{"formula": "HCOOH on the bare aluminum (111) surface", "case": "molecularly adsorbed at 0.91 per nm²", "xc": "r²SCAN+rVV10", "change in surface work function due to the adsorbate [eV]": -0.28}
{"formula": "Al(CH3)2 adsorbed on an aluminum-terminated Al3Ta(110) slab precovered with 8.6 carbon atoms per nm²", "case": "1.4 nm² of surface per periodic cell", "xc": "rev-vdW-DF2", "remark": "the surface itself rearranges; the layer rearranges into a higher form than its reference, and a lower one may exist; the layer has a lower arrangement that the search missed; may include a further rebuilding of the surface", "ΔΦ (after minus before adsorption) [eV]": -0.02, "highest harmonic wavenumber of the adsorbate [1/cm]": 3010}
{"formula": "AlH(N(CH3)3) adsorbed on Al/Cu-terminated η2-CuAl(001) (axes b < c < a)", "xc": "rev-vdW-DF2", "ΔWF on adsorption, 1.23 nm² per adsorbate [eV]": -1.34, "highest harmonic wavenumber of the adsorbate [1/cm]": 3040}
{"formula": "Al(N(CH3)3) adsorbed on Al-terminated NiAl(100)", "xc": "rev-vdW-DF2", "ΔWF on adsorption, 1.0 nm² per adsorbate [eV]": -1.57, "highest harmonic wavenumber of the adsorbate [1/cm]": 3037}
{"formula": "W(CO)4 adsorbed on the W (110) facet", "xc": "rev-vdW-DF2", "remark": "a ligand is bound by another atom than usual", "ΔWF on adsorption, 1.14 nm² per adsorbate [eV]": 0.24, "highest harmonic wavenumber of the adsorbate [1/cm]": 1556}
{"formula": "Ti(N(CH3)2)2Cl2 adsorbed on Al-terminated Al3Ti(110) precovered with 8.6 C per nm²", "case": "1.4 nm² cell", "xc": "rev-vdW-DF2", "remark": "the surface itself rearranges; the layer rearranges into a lower form than its reference; it may split as it lands; the layer has a lower arrangement that the search missed; may include a further rebuilding of the surface", "ΔΦ (after minus before adsorption) [eV]": 0.06, "highest harmonic wavenumber of the adsorbate [1/cm]": 3023}